{"formula": "half-Heusler ZrCoBi(110)/monoclinic HfS3(001)", "xc": "r²SCAN+rVV10 with HSE06 band edges", "valence band offset of ZrCoBi with respect to HfS3 [eV]": 0.873, "conduction band offset of ZrCoBi with respect to HfS3 [eV]": 0.231}
{"formula": "cubic TiN(100)/delafossite CuCrO2(01-12) interface, coincidence cell 2", "xc": "r²SCAN+rVV10 with HSE06 band edges", "remark": "this method failed a lab check: a barrier's change between two metals on one substrate", "E_c − E_F at the interface [eV]": 0.869, "E_F − E_v at the interface [eV]": 2.39}
{"formula": "Mn5Co6Ga", "sg": "Cmmm", "case": "(001) surface", "xc": "r2SCAN", "surface energy [J/m²]": 2.14}
{"formula": "interface of Cd0.5Zn0.5Se with InP, coherently strained to (110)-oriented InP", "xc": "HSE06 with spin–orbit coupling", "valence band offset of Cd0.5Zn0.5Se with respect to InP [eV]": -0.424, "theoretical E_g(Cd0.5Zn0.5Se) [eV]": 1.75, "theoretical E_g(InP) [eV]": 1.38}
{"formula": "hexagonal NiSb(10-11)/rhombohedral RbIO3(11-20) interface", "xc": "r²SCAN+rVV10", "remark": "this method failed a lab check: work of separation", "W_sep [J/m²]": 0.721}
{"formula": "hexagonal NbN(10-12)/fcc Rh(100) interface", "xc": "r²SCAN+rVV10", "W_sep [J/m²]": 5.37, "shortest interfacial contact distance [Å]": 2.40, "work function difference (NbN minus Rh) [eV]": -1.13}
{"formula": "fcc Al(110)/orthorhombic PbZrO3(100) interface, coincidence cell 4", "xc": "r²SCAN+rVV10", "remark": "this method failed a lab check: work of separation", "W_sep [J/m²]": 0.791}
{"formula": "Pm-3m RuAl(100) on R-3m CuFeO2(01-12)", "xc": "r²SCAN+rVV10 with HSE06 band edges", "remark": "this method failed a lab check: a barrier's change between two metals on one substrate", "E_c − E_F at the interface [eV]": 0.783, "E_F − E_v at the interface [eV]": 0.933}
{"formula": "cubic GeTe(100)/tetragonal BaO2(001)", "xc": "r²SCAN+rVV10 with HSE06 band edges", "valence band offset of GeTe with respect to BaO2 [eV]": 1.62, "conduction band offset of GeTe with respect to BaO2 [eV]": -1.95}
{"formula": "tetragonal CuGaSe2(110)/tetragonal AlGaAs2(100) [zincblende (110)] interface", "xc": "r²SCAN+rVV10", "W_sep [J/m²]": 1.54, "shortest interfacial contact distance [Å]": 2.35, "potential step due to the interface dipole [eV]": 0.0494}
{"formula": "SrS3", "sg": "Pc", "xc": "r2SCAN", "volume per atom [Å³ per atom]": 25.2}
{"formula": "tetragonal AlInP2(100) [zincblende (110)]/hexagonal BN(0001) interface", "xc": "r²SCAN+rVV10", "W_sep [J/m²]": 0.278, "shortest interfacial contact distance [Å]": 3.35, "potential step due to the interface dipole [eV]": 0.314}
{"formula": "Cmcm CaPtO3(110) on Pm-3m BaSnO3(110)", "xc": "r²SCAN+rVV10", "W_sep [J/m²]": 2.48, "shortest interfacial contact distance [Å]": 1.95, "potential step due to the interface dipole [eV]": 0.214}
{"formula": "stannite Cu2HgSiTe4", "measured": "density 6.5416 g/cm³ (tetragonal, calculated from X-ray cell)", "xc": "r²SCAN+rVV10", "mass per unit volume [g cm⁻³]": 6.53, "energy above the convex hull of competing phases [meV/atom]": 0, "cohesive energy per atom [eV/atom]": 3.11}
{"formula": "Zn0.1875Cd0.8125Se/Hg0.3125Cd0.1875Mg0.5Se on Zn0.125Cd0.875Se(001)", "xc": "HSE06 with spin–orbit coupling", "conduction band offset of Hg0.3125Cd0.1875Mg0.5Se with respect to Zn0.1875Cd0.8125Se [eV]": 0.0600, "valence band offset of Zn0.1875Cd0.8125Se with respect to Hg0.3125Cd0.1875Mg0.5Se [eV]": 0.160, "theoretical E_g(Zn0.1875Cd0.8125Se) [eV]": 1.48, "theoretical E_g(Hg0.3125Cd0.1875Mg0.5Se) [eV]": 1.70}
{"formula": "tetragonal YSi2(001)/cubic Pd13Te3(100) interface", "xc": "r²SCAN+rVV10", "W_sep [J/m²]": 4.04, "shortest interfacial contact distance [Å]": 2.31, "work function difference (YSi2 minus Pd13Te3) [eV]": -0.141}
{"formula": "tetragonal CoPt(101)/orthorhombic PbO(100) interface", "xc": "r²SCAN+rVV10 with HSE06 band edges", "remark": "this method failed a lab check: a barrier's change between two metals on one substrate", "E_c − E_F at the interface [eV]": 0.919, "E_F − E_v at the interface [eV]": 1.98}
{"formula": "P6/mmm BaAg5(10-10) on Pm-3m PrMg(100)", "xc": "r²SCAN+rVV10", "W_sep [J/m²]": 2.11, "shortest interfacial contact distance [Å]": 2.89, "work function difference (BaAg5 minus PrMg) [eV]": 1.55}
{"formula": "Fm-3m Pd(100) on I4/mmm Sr2ZnN2(001)", "xc": "r²SCAN+rVV10", "shortest interfacial contact distance [Å]": 2.14, "potential step due to the interface dipole [eV]": 3.65}
{"formula": "tetragonal Nb3B2(100)/cubic TiN(100) interface", "xc": "r²SCAN+rVV10", "W_sep [J/m²]": 2.54, "shortest interfacial contact distance [Å]": 2.19, "work function difference (Nb3B2 minus TiN) [eV]": 0.696}
{"formula": "cubic GaP(110)/rhombohedral GeSb2Te4(0001)", "xc": "r²SCAN+rVV10 with HSE06 band edges", "valence band offset of GaP with respect to GeSb2Te4 [eV]": -0.736, "conduction band offset of GaP with respect to GeSb2Te4 [eV]": 1.25}
{"formula": "orthorhombic Rb2PtS2(001)/orthorhombic BaSiN2(010)", "xc": "r²SCAN+rVV10 with HSE06 band edges", "valence band offset of Rb2PtS2 with respect to BaSiN2 [eV]": -1.07, "conduction band offset of Rb2PtS2 with respect to BaSiN2 [eV]": -2.80}
{"formula": "interface of Ge with AlAs0.1875P0.5625Sb0.25, coherently strained to (110)-oriented GaAs", "xc": "HSE06 with spin–orbit coupling", "valence band offset of Ge with respect to AlAs0.1875P0.5625Sb0.25 [eV]": 0.989, "theoretical E_g(Ge) [eV]": 0.711, "theoretical E_g(AlAs0.1875P0.5625Sb0.25) [eV]": 1.52}
{"formula": "P4/nmm LiOH(001) on Fm-3m HfO2(110)", "xc": "r²SCAN+rVV10 with HSE06 band edges", "valence band offset of LiOH with respect to HfO2 [eV]": -1.64, "conduction band offset of LiOH with respect to HfO2 [eV]": -0.887}
{"formula": "Pd(001) on Y2Si2O7(111) (thortveitite structure)", "xc": "r²SCAN+rVV10", "remark": "this method failed a lab check: a work of adhesion's change between two substrates", "W_sep [J/m²]": 1.02, "W_ad (capped at 2γ_metal) [J/m²]": 1.02, "contact angle θ [deg]": 121}
{"formula": "CrB-type NiB(010)/hexagonal CdS(10-10) interface", "xc": "r²SCAN+rVV10 with HSE06 band edges", "remark": "this method failed a lab check: a barrier's change between two metals on one substrate", "E_c − E_F at the interface [eV]": 0.618, "E_F − E_v at the interface [eV]": 1.57}
{"formula": "P63/mmc Cr2AlC(10-10) on Im-3m W(110), fit 2", "xc": "r²SCAN+rVV10", "W_sep [J/m²]": 3.74, "shortest interfacial contact distance [Å]": 2.29, "work function difference (Cr2AlC minus W) [eV]": -0.561}
{"formula": "cubic RuAl(100)/cubic ZnSe2(100) interface", "xc": "r²SCAN+rVV10", "remark": "this method failed a lab check: work of separation", "W_sep [J/m²]": 3.44}
{"formula": "hexagonal WSe2(0001)/cubic RbAu(110) interface", "xc": "r²SCAN+rVV10", "W_sep [J/m²]": 0.389, "shortest interfacial contact distance [Å]": 3.40, "potential step due to the interface dipole [eV]": 0.687}
{"formula": "MgZnS2", "sg": "#33", "xc": "r2SCAN", "mass per unit volume [g cm⁻³]": 3.02, "energy above the convex hull of competing phases [meV/atom]": 23, "cohesive energy per atom [eV/atom]": 3.58}
{"formula": "monoclinic HfS3(001)/hexagonal ZnO(11-20)", "xc": "r²SCAN+rVV10 with HSE06 band edges", "valence band offset of HfS3 with respect to ZnO [eV]": -0.354, "conduction band offset of HfS3 with respect to ZnO [eV]": -0.938}
{"formula": "Ia-3 Lu2O3(110) on R-3m NaLuS2(10-11)", "xc": "r²SCAN+rVV10 with HSE06 band edges", "valence band offset of Lu2O3 with respect to NaLuS2 [eV]": -1.99, "conduction band offset of Lu2O3 with respect to NaLuS2 [eV]": 0.474}